{"formula": "Ga4 Mn1 Se8 Zn1", "sg": "C2", "case": "at a temperature of 600 K", "xc": "r2SCAN+rVV10", "heat-carrier mean free path (median) [nm]": 44, "median group velocity vg of the heat carriers [km s⁻¹]": 2.1, "median relaxation time of heat-carrying phonons [ps]": 21}